First-principles data

formula & symmetry & case & theory & result \\
\hline
IrGa & Pnma & - & BEEF-vdW & theoretical bandgap energy 0.00 eV \\
Ta2W3Mn & R-3m & on the lattice of Ta2V3Mn & r2SCAN+rVV10 & electronic density of states near the Fermi level (within about 0.2 eV) 1.102 states/eV per atom \\